| formula | symmetry | theory | result |
|---|---|---|---|
| CaMnCl6 | C2, No. 5 | r2SCAN+U+rVV10 shifted to the HSE06 gap | calculated absorption onset relative to the band gap 0.37 eV; direct absorption edge (α = 10 μm⁻¹) 2.64 eV; absorption coefficient at 589 nm from direct transitions 0.00 per μm; limiting efficiency of a 0.5-micrometre-thick solar cell based on the direct absorption spectrum 13.4 % |
| Ge2SiAs3 | C2/m, No. 12 | r2SCAN+rVV10 | 4p orbital population per As atom (occupied states) 3.4; mean energy of the filled arsenic 4p states measured from the valence band edge -3.33 eV |
| Ca4Zn3Sn | R-3m | r2SCAN | real part ε1 of the complex permittivity for 633 nm light -5.9; imaginary part of the relative permittivity at 633 nm 13 |
| C11H14N2O2 | C2/c, No. 15 | r2SCAN+rVV10 | hole effective mass at 4° from the c axis 6.2 m₀; mh* (4° from a*) 40 m₀ |
| Ba2RhPt3Bi4 | P-4m2, No. 115 | r2SCAN+rVV10 | EFG tensor eigenvalue Vzz for Ba -0.57 ×10²¹ V/m²; asymmetry parameter η of the Ba EFG tensor 0.54; magnitude of CQ(Ba) 3.27 MHz; highest nuclear quadrupole resonance frequency of barium 1.71 MHz; EFG tensor eigenvalue Vzz for Rh 2.28 ×10²¹ V/m²; asymmetry parameter η of the Rh EFG tensor 0.00 |
| Cs2Li2CdF6 | C2/m, No. 12 | r2SCAN | electron effective mass m* 0.59 m₀ |
| MnInZrS3 | Cmcm, No. 63 | r2SCAN | volume 21.6 Å³/atom |
| ScFe4B | P6/mmm, No. 191 | r2SCAN | volume 12.3 Å³/atom |
| CsAuPo | Pmma, No. 51 | r2SCAN+rVV10 shifted to the HSE06 gap | calculated absorption onset relative to the band gap 0.31 eV; direct absorption edge (α = 10 μm⁻¹) 2.28 eV; limiting efficiency of a 0.5-micrometre-thick solar cell based on the direct absorption spectrum 20.5 % |
| Ti2CoSi2 | C2/m, No. 12 | r2SCAN | elastic stiffness constant C46 -6.1 GPa |
| MgV2Te2O10 | P-1, No. 2 | r2SCAN shifted to the HSE06 gap | static index of refraction (electronic only) 2.29; optical dielectric constant 5.25; refractive index at 589 nm 2.41; double refraction at long wavelengths 0.238; 589 nm birefringence 0.309; Abbe's number 13 |
| Pd2In2Sn | Pmmn, No. 59 | r2SCAN | interband imaginary permittivity ε″ at 3 eV 11; interband imaginary permittivity ε″ at 5 eV 6.5 |